Simulation summary

Compound & Symmetry & System & Functional & Remark & Result \\
\hline
Ca4LaO(BO3)3 & Cm & N-on-O substitution (N_O), site 4b at 0.32 0.27 0.95, in the growth that favours it most & r2SCAN with HSE06 band edges & - & formation energy with the Fermi level at midgap 1.65 eV \\
Ba2GaNbO6 & Fm-3m & Dy-on-Ba substitution (Dy_Ba), in the growth that favours it most & r2SCAN with HSE06 band edges & further charges may be stable & defect formation energy at the valence band maximum (q = +1) -1.69 eV; defect formation energy at the valence band maximum (q = 0) 2.33 eV \\
BaSn2O2(OH)2 & P21/m & - & r2SCAN+rVV10 & - & E_exf 33.3 meV/Å²; exfoliation energy 76 meV per atom; monolayer E_vac − E_VBM 5.84 eV \\
GaAlSb2 & R3m & electron self-trapping & r2SCAN+rVV10 & no self-trapped carrier was found & energy gain upon self-trapping 0.00 eV \\
monoclinic HfO2 & P21/c & Sn on Hf's site next to interstitial Li & HSE06 & - & magnetic moment (q = +1) 0 μ_B; magnetic moment (q = -1) 0 μ_B \\
Zr3Co2CuAl3 & P-62m & (10-10) surface, ending in Al over Co & r2SCAN & - & workfunction 4.36 eV \\
SO3 & P21/c & (10-1) face, O-terminated, with S beneath & r2SCAN+rVV10 & - & scalar surface stress ½ Tr f (positive if tensile) 0.0 N/m \\
BaZn2(PO4)2 & P21/c & Ba antisite on the Zn site (Ba_Zn), site 4e at 0.43 0.07 0.71 & r2SCAN with HSE06 band edges & - & free-to-bound emission linewidth at room temperature (electron capture in charge state +1) 0.81 eV \\
InGeTe3 & R-3 & (0001) face, terminated by 3 Te, with Ge beneath, from the bulk band edges & HSE06 & - & valence band maximum below the vacuum level 5.64 eV \\
double perovskite Ba2MnWO6 & - & (100) face, terminated by a half-occupied layer of Ba, with O beneath & r2SCAN+U & - & outward displacement of the outermost Ba atoms relative to the slab centre -0.30 angstrom \\
theta-Al2O3 & - & Hf-Si pair (Hf_Al–Si_Al) & PBE0 & - & transition level (2+/0) above Ev 5.26 eV; acceptor level (0/−) above Ev 6.47 eV; double acceptor level (−/2−) above Ev 6.68 eV \\
Ba3Sc2O6 & I4/mmm & neutral O vacancy, site 8g at 0 0.5 0.09, O-rich & r2SCAN & - & defect formation energy 6.11 eV \\